Simulation summary

- Ca$_{3}$O$_{9}$W$_{2}$ (R$\bar{3}$m, No. 166): r²SCAN electron band mass 0.68 m₀
- FrK3Br4 (Cmmm): r2SCAN+SOC electron band mass 0.38 m₀
- LiNiSiY (F$\bar{4}$3m, No. 216): TASK electron band mass 0.63 m₀
- barium sulphate (BaSO$_{4}$) (Cmcm, No. 63): r2SCAN+D4 electron band mass 0.51 m₀
- Mg$_{5}$Se$_{3}$Te$_{3}$Zn (R3, No. 146): OFR2 electron band mass 0.21 m₀
- Ag$_{4}$O$_{4}$PbSr (C2, No. 5): r²SCAN (remark: doubtful) electron band mass 0.71 m₀
- ordered ZrS$_{0.5}$Te$_{0.25}$Se$_{1.25}$ (P1, No. 1): r2SCAN+D3(BJ) (remark: doubtful) electron band mass 0.43 m₀
- Br$_{2}$I$_{4}$Rb$_{2}$Th (C2/m, No. 12): GGA-PBEsol electron band mass 1.41 m₀
- O$_{6}$TiY$_{2}$Zn (R$\bar{3}$, No. 148): r2SCAN+D3(BJ)-ATM (remark: doubtful) electron band mass 2.83 m₀
- AgCs$_{2}$F$_{6}$Rh (Fm$\bar{3}$m, No. 225): mBJ electron band mass 1.61 m₀
- Na$_{2}$Rb$_{2}$Se$_{4}$Ti (C222, No. 21): BEEF-vdW (remark: doubtful) electron band mass 2.13 m₀
- AgAlS$_{3}$Zn (Cm, No. 8): r²SCAN electron band mass 0.23 m₀
- O$_{6}$SSb$_{2}$ (C2/c, No. 15): GGA-PBEsol electron band mass 0.75 m₀
- Br$_{4}$CsInTl$_{2}$ (P2/m, No. 10): r²SCAN (remark: doubtful) electron band mass 0.40 m₀
- ordered Ba$_{0.5}$Sr$_{0.5}$W$_{0.5}$Mo$_{0.5}$O$_{4}$ (I$\bar{4}$, No. 82): mBJ (remark: doubtful) electron band mass 6.05 m₀
- HgScOSe (C2/m): r²SCAN electron band mass 1.03 m₀
- N$_{2}$STi$_{2}$ (I4/mmm, No. 139): r2SCAN+SOC (remark: doubtful) electron band mass 0.25 m₀
- GaInMgSe$_{2}$Te$_{2}$ (C2, No. 5): r²SCAN electron band mass 0.19 m₀
- Br$_{2}$ClRb$_{3}$ (P$\bar{3}$m1, No. 164): WC electron band mass 0.39 m₀
- Si2SeS3 (P-3m1): rVV10 electron band mass 0.38 m₀
- BaBrCa$_{2}$I$_{5}$ (Cm, No. 8): r2SCAN+D4 (remark: doubtful) electron band mass 0.73 m₀
- ordered MgVI$_{1.5}$Br$_{2.5}$ (Cm, No. 8): HSE06+D3(BJ) (remark: not the ground state; doubtful) electron band mass 0.50 m₀
- Ag3ScCl6 (R-3): GGA-PBEsol (remark: doubtful) electron band mass 1.78 m₀
- francium potassium iodide FrKI2 (R-3m): r²SCAN electron band mass 0.34 m₀